DFT results

compound, symmetry, system, method, remark, formation energy [eV]
WAl3, "Pmm2, orthorhombic", "neutral aluminum vacancy defect (site 3 of 3), supercell size: 32 atoms, chemical potential limit: Al-rich", optB86b-vdW, doubtful: it includes the strain energy of another functional's geometry, 1.9
Sn2Si4C5Ge, "P2, monoclinic", "neutral tin self-interstitial, 48-atom supercell, referenced to the pure elements", LDA, doubtful: it includes the strain energy of another functional's geometry, 5.1
Pb5Sn2Se6Te, "P1, triclinic", "neutral selenium vacancy defect (site 6 of 6), 28-atom supercell, referenced to the pure elements", HSE06, doubtful: it includes the strain energy of another functional's geometry, 2.3
Y3RuO6, "R-3, rhombohedral", "neutral yttrium on the ruthenium site (site 1 of 2), 40-atom supercell, referenced to the pure elements", PBEsol, -, -3.2
Ga4Al3As7, "Imm2, orthorhombic", "neutral aluminum self-interstitial, 28-atom supercell, referenced to the pure elements", HSE06, doubtful: it includes the strain energy of another functional's geometry, 3.8
Pd2CuIn, "P4/mmm, tetragonal", "neutral interstitial boron, 32-atom supercell, referenced to the pure elements", PBEsol, -, 0.4
Rb2CrH5, "P4/mmm, tetragonal", "neutral chromium vacancy defect, 32-atom supercell, referenced to the pure elements", PET-OMat-S (machine-learned potential), not the ground state, 0.3
Zn3S2Te, "Imm2, orthorhombic", "neutral zinc vacancy defect (next to 2 S and 2 Te), 30-atom supercell, referenced to the pure elements", r2SCAN, -, 2.5
MnRhPt6, I4/mmm, "neutral Pt vacancy (site 1 of 2), 32-atom cell, from the pure elements", PET-OMat-S (machine-learned potential), -, 1.3
K2UO4, "I4/mmm, tetragonal", "neutral uranium vacancy defect, 35-atom supercell, referenced to the pure elements", r2SCAN, -, 21.5
Hf4ZrC4N, "R3m, rhombohedral", "neutral nitrogen self-interstitial, 40-atom supercell, referenced to the pure elements", r2SCAN+SOC, doubtful: it includes the strain energy of another functional's geometry, 2.4
TiPdNiAl, "F-43m, cubic", "neutral titanium vacancy defect, 32-atom supercell, referenced to the pure elements", LDA, doubtful: it includes the strain energy of another functional's geometry, 1.9
Ba3ZnO4, "R-3c, rhombohedral", "neutral zinc self-interstitial, 32-atom supercell, referenced to the pure elements", HSE06, doubtful: it includes the strain energy of another functional's geometry, 2.8
Pt3Ag5, "R-3m, rhombohedral", "neutral silver vacancy defect (site 3 of 3), supercell size: 32 atoms, chemical potential limit: Pt-rich", HSE06, doubtful: it includes the strain energy of another functional's geometry, 0.6
Y5Ir4In, "P4/mmm, tetragonal", "neutral yttrium vacancy defect (4-fold site), 40-atom supercell, referenced to the pure elements", r2SCAN-L, doubtful: it includes the strain energy of another functional's geometry, 2.9
Cs2SrMgBi2, "P-4m2, tetragonal", "neutral bismuth self-interstitial, 24-atom supercell, referenced to the pure elements", PBEsol, -, 0.8